First-principles data

Ti$_4$GaC$_2$Bi [P$\bar{6}$m2, #187] / r2SCAN meta-GGA / Im ε$_{inter}$ at ħω = 3 eV 14 / Im ε$_{inter}$ at ħω = 5 eV 12
Zn$_5$HfY$_4$ [P4/mmm, #123] / r2SCAN meta-GGA / Im ε$_{inter}$ at ħω = 3 eV 13 / Im ε$_{inter}$ at ħω = 5 eV 5.3
Pt$_2$La$_4$O [I4/mmm, #139] / r2SCAN meta-GGA / Im ε$_{inter}$ at ħω = 0.5 eV 63 / Im ε$_{inter}$ at ħω = 0.75 eV 33 / Im ε$_{inter}$ at ħω = 1 eV 21 / Im ε$_{inter}$ at ħω = 1.25 eV 17 / Im ε$_{inter}$ at ħω = 1.5 eV 13 / Im ε$_{inter}$ at ħω = 2 eV 14
AlCrY$_2$C [P4/mmm, #123] / r2SCAN meta-GGA / Im ε$_{inter}$ at ħω = 3 eV 15 / Im ε$_{inter}$ at ħω = 5 eV 5.0
YZnAlGe2 [P3m1] / r2SCAN meta-GGA / Im ε$_{inter}$ at ħω = 0.5 eV 1.6 / Im ε$_{inter}$ at ħω = 0.75 eV 1.7 / Im ε$_{inter}$ at ħω = 1 eV 16 / Im ε$_{inter}$ at ħω = 1.25 eV 20 / Im ε$_{inter}$ at ħω = 1.5 eV 20 / Im ε$_{inter}$ at ħω = 2 eV 16
Hf$_4$CAs$_2$N [P$\bar{3}$m1, #164] / r2SCAN meta-GGA / Im ε$_{inter}$ at ħω = 0.5 eV 38 / Im ε$_{inter}$ at ħω = 0.75 eV 19 / Im ε$_{inter}$ at ħω = 1 eV 19 / Im ε$_{inter}$ at ħω = 1.25 eV 21 / Im ε$_{inter}$ at ħω = 1.5 eV 21 / Im ε$_{inter}$ at ħω = 2 eV 16
Sc$_6$As$_2$SeS$_3$ [C2/m, #12] / r2SCAN meta-GGA / Im ε$_{inter}$ at ħω = 3 eV 5.4 / Im ε$_{inter}$ at ħω = 5 eV 7.3
Rh$_3$LaB$_2$ [P6/mmm, #191] / r2SCAN meta-GGA / Im ε$_{inter}$ at ħω = 3 eV 15 / Im ε$_{inter}$ at ħω = 5 eV 9.0
Al$_2$AgSc$_3$ [P4/mmm, #123] / r2SCAN meta-GGA / Im ε$_{inter}$ at ħω = 3 eV 9.7 / Im ε$_{inter}$ at ħω = 5 eV 6.0
Ti$_2$RhS$_4$ [C2/m, #12] / r2SCAN meta-GGA / Im ε$_{inter}$ at ħω = 3 eV 10 / Im ε$_{inter}$ at ħω = 5 eV 7.8
Y3Zn2Ga9 [Immm] / r2SCAN meta-GGA / Im ε$_{inter}$ at ħω = 3 eV 21 / Im ε$_{inter}$ at ħω = 5 eV 7.1
HfRu2Zn [P4/mmm] / r2SCAN meta-GGA / Im ε$_{inter}$ at ħω = 3 eV 17 / Im ε$_{inter}$ at ħω = 5 eV 15